PET-MAD, on structures that it relaxed and DFT didn't predicts that the (0001) surface of Hf2AlN MAX phase (No. 194) (remark: on the Al side of (0001), nearest to Al) has a barrier to splitting adsorbed H2O by a learned potential, which relaxed the structures of 0.43 eV and a transition-state energy for splitting H2O by a learned potential, which relaxed the structures of -0.35 eV.
PET-MAD, on structures that it relaxed and DFT didn't predicts that the (1 1 0) surface of Mg3V2O8 (magnesium orthovanadate) (No. 64) (remark: on (110), O next to Mg, H to Mg and O) has a barrier to splitting adsorbed H2O by a learned potential, which relaxed the structures of 0.43 eV and a transition-state energy for splitting H2O by a learned potential, which relaxed the structures of -0.90 eV.
PET-MAD, on structures that it relaxed and DFT didn't predicts that the (10-14) surface of CaZrP2 (No. 166) (remark: on (10−14), O next to Zr, H to P and Zr) has a barrier to splitting adsorbed H2O by a learned potential, which relaxed the structures of 0.64 eV and a transition-state energy for splitting H2O by a learned potential, which relaxed the structures of -0.05 eV.
PET-MAD, on structures that it relaxed and DFT didn't gives the (0 1 0) surface of Ba2MnO3 (No. 15) (remark: on (010), O next to Ba, H to Ba and O) a barrier to splitting adsorbed H2O by a learned potential, which relaxed the structures of 0.03 eV and a transition-state energy for splitting H2O by a learned potential, which relaxed the structures of -0.83 eV.
PET-MAD, on structures that it relaxed and DFT didn't predicts that the (011) surface of Ni26Pt5AuGe29Si2B (Pm) (remark: on the Ge7B side of (011), O next to B, H to Pt) has a barrier to splitting adsorbed H2O by a learned potential, which relaxed the structures of 0.34 eV and a transition-state energy for splitting H2O by a learned potential, which relaxed the structures of -0.05 eV.